Crystal & Symmetry & System & measured & Theory & Remark & Calculated energy gap [eV] \\
\hline
ordered GaSe0.5S0.5 & P-3m1 & - & - & DFT-LDA & - & 0.99 \\
antiperovskite Ti3AlN & - & uniaxially strained by +2% along [110] & - & HSE06 hybrid DFT & - & 0.00 \\
Pb3CdSe4 & C2/m & +3% equibiaxial strain in (100), other strain components zero & - & PBE0@PBE & - & 1.89 \\
Cd4HgZnTe6 & Cm & external pressure of 4 GPa & - & HSE06@PBE & - & 1.32 \\
ThPtSn & F-43m & - & - & DFT (PBEsol) & - & 0.68 \\
Mg3PdCu8 & P-4m2 & - & - & DFT (PBEsol) & - & 0.00 \\
AlBN2 & Amm2 & external pressure of 1 GPa & - & HSE06@PBE & - & 4.46 \\
Hg2Ge & Fm-3m & - & - & r2SCAN meta-GGA & - & 0.00 \\
HgPNI2 & Amm2 & - & - & rev-vdW-DF2 & - & 1.00 \\
ordered Zr0.5Ti0.5S2 & P-4m2 & - & - & DFT (PBEsol) & - & 0.19 \\
Ta3AlC2 & P63/mmc & -1.5% uniaxial strain along [0001] & - & LAK & - & 0.00 \\
CaCuOS & Pmmm & - & - & DFT (PBEsol) & - & 0.00 \\
Mg6S5Se & P3m1 & - & - & DFT (PBE) & - & 3.01 \\
AgCu2Pt & F-43m & external pressure of 6 GPa & - & WC & - & 0.00 \\
CdAs & Pbca & (001) plane strained biaxially by +1.6% & - & HSE06@PBE & doubtful: the step to a band edge, which was taken from another method's bands, may not hold here & 0.52 \\
Pt3Sb & I4/mmm & sheared by +0.75% between the [100] and [001] axes & - & DFT (PBE) & - & 0.00 \\
Mo3ReS8 & P-6m2 & at 1.5 GPa & - & r2SCAN+D3(BJ) & - & 0.00 \\
SiGe5N8 & Cc & - & - & HSE06 hybrid DFT & - & 4.25 \\
Al3P2As & P3m1 & - & - & SCAN & - & 1.64 \\
CaMg3 & Fm-3m & - & - & r2SCAN meta-GGA & - & 0.00 \\
ordered Hf0.125Ti0.875Si & Cm & - & - & r2SCAN meta-GGA & - & 0.00 \\
RuPdSi2 & P2_1 & lattice parameters set to CoPdSi2 values & - & r2SCAN meta-GGA & - & 0.00 \\
ordered Si0.5Ge0.5O2 & P2_1/c & (001) plane strained biaxially by +2.25% & - & DFT (PBEsol) & - & 2.57 \\
Fe3Rh & R-3m & - & - & r2SCAN meta-GGA & - & 0.00 \\
SrAgNiAs2 & I-4m2 & (001) plane strained biaxially by +1% & - & SCAN & - & 0.00 \\
CdYPd & P-62m & - & - & LDA (VWN) & - & 0.00 \\
Ir2PtRuSi4 & Pm & - & - & DFT-LDA & - & 0.00 \\
BaPbO3 & Imma & uniaxially strained by -0.5% along [100] & - & GLLB-SC & - & 0.43 \\
InBPSb & R3m & external pressure of 6 GPa & - & PBE+D3(BJ) & - & 0.34 \\
TiNi3Al8 & C222 & - & - & DFT (PBE) & - & 0.00 \\
Sr2ZrNbO6 & P4/mmm & - & - & vdW-DF & - & 0.00 \\
zincblende BP & - & +3% equibiaxial strain in (001), other strain components zero & unstrained BP (adamantine, F-43m): band gap 2.0 eV (300 K) & GW (G0W0 from PBE) & - & 1.57 \\